DFT results

* BeHgZn2Te4 in I-4: PET-OMat-S (machine-learned potential) energy of formation -0.35 eV/atom
* monoclinic InRhBr₆ in C2: DFT (LDA) (remark: doubtful: it includes the strain energy of another functional's geometry) energy of formation -0.96 eV/atom
* trigonal Al₃Ga₅N₇P in P3m1: DFT-HSE06 (remark: doubtful: it includes the strain energy of another functional's geometry) energy of formation -0.74 eV/atom
* Gd2Co5IrPt4 in Immm: DFT-PBEsol energy of formation -0.35 eV/atom
* tetragonal Mg₂SrSi₂ in I4/mmm: DFT-r2SCAN energy of formation -0.38 eV/atom
* BaSnTeO6 in P-6c2: DFT-HSE06 (remark: doubtful: it includes the strain energy of another functional's geometry) energy of formation -1.87 eV/atom
* tetragonal AlNiRuNb in I-4m2: SevenNet-l3i5 (machine-learned potential) energy of formation -0.52 eV/atom
* orthorhombic AuPt₂Y₂ in Immm: DFT-r2SCAN energy of formation -1.16 eV/atom
* triclinic AuCsSe₂O₈ in P-1: WC (remark: doubtful: it includes the strain energy of another functional's geometry) energy of formation -0.70 eV/atom
* Y4Se3SCl4 in Fmm2: r2SCAN+D3(BJ) energy of formation -2.47 eV/atom
* monoclinic YLaK₂O₄ in P2/m: WC energy of formation -2.94 eV/atom
* LuOsSi3 in I4mm: DFT-PBEsol energy of formation -0.57 eV/atom
* rhombohedral BiTaLi₂O₆ in R3: BLYP (remark: doubtful: it includes the strain energy of another functional's geometry) energy of formation -1.99 eV/atom
* tetragonal Al₂GaCuCa in I4mm: PET-OMat-S (machine-learned potential) energy of formation -0.38 eV/atom
* gamma-PbGe₄O₉: DFT (LDA) (remark: doubtful: it includes the strain energy of another functional's geometry) energy of formation -1.88 eV/atom
* cubic K₂CsAs in Fm-3m: DFT-HSE06 energy of formation -0.32 eV/atom
* Al3SiCN3 in Pm: PET-OMat-S (machine-learned potential) energy of formation -1.11 eV/atom
* rhombohedral NbScSr₂O₆ in R-3: SevenNet-l3i5 (machine-learned potential) energy of formation -3.09 eV/atom
* trigonal HfScN in P3m1: DFT-r2SCAN energy of formation -1.36 eV/atom
* rhombohedral PbB₂ZrS₆ in R-3: DFT (LDA) energy of formation -0.81 eV/atom
* trigonal InCdCrF₆ in P312: DFT-PBEsol energy of formation -2.23 eV/atom
* tetragonal MnAg₂GeS₄ in I-4: r2SCAN+rVV10 energy of formation -0.57 eV/atom
* tetragonal ReLiO₄ in I-4: MACE-MPA-0 (machine-learned potential) (remark: doubtful) energy of formation -1.98 eV/atom; vs experimental value: ReLiO4 (phase not stated): formation enthalpy = -253.4 kcal/mol (298 K)
* triclinic ordered ZrTa₀.₅Nb₂.₅Se₆ in P1: MACE-MPA-0+D3(BJ) (machine-learned potential) energy of formation -0.80 eV/atom